Calculated properties

Measurements on CuInSe2 (chalcopyrite, I-42d) find a band gap of 1.04 eV.
Task: estimate the GAM result for CuInSe2 (copper indium selenide) (R-3m, #166).
Answer: calculated bandgap energy 0.00 eV

Q: What does r²SCAN give for Fe2NiB (I-4) (+1% uniaxial strain along [001])?
A: The average volume per atom is 9.7 Å³ per atom.

Q: What does r²SCAN+SOC give for MnOs6Ga intermetallic (P-6m2, #187)?
A: The electronic density of states near the Fermi level (within about 0.2 eV) is 0.984 states/eV per atom.

Task: estimate the PET-OMat-S (machine-learned potential) result for MoP2 (molybdenum phosphide) (Cmc2_1, #36) (at 3 GPa).
Answer: average volume per atom 14.5 Å³ per atom

Q: What does optB88-vdW give for CrNbF6 (chromium niobium fluoride) (P4/mmm, #123) (spins ferromagnetic) (remark: doubtful: the cell isn't fully relaxed)?
A: The net magnetization is 0.25 Bohr magnetons per atom.

Task: estimate the r²SCAN+D3(BJ) result for C2Cl4N3P (Cmcm, #63) (+0.75% biaxial strain in the (010) plane).
Answer: total energy per atom referenced to zero strain 0.132 meV/atom and mean in-plane normal stress in the tension-positive convention 0.139 GPa

Q: What does PET-OMat-S (machine-learned potential) give for Mg3HgAu2 (P4/mmm)?
A: The shear modulus (VRH average) is 20.31 GPa, the Hill-averaged Young's modulus is 54.69 GPa, the elastic modulus C11 is 80.66 GPa, the elastic modulus C12 is 57.49 GPa, the elastic modulus C13 is 54.03 GPa and the elastic modulus C33 is 58.72 GPa.

Q: What does DFT-LDA give for C10H6Te2 (P-1, #2) (at 0.5 GPa)?
A: The calculated direct band gap is 1.995 eV.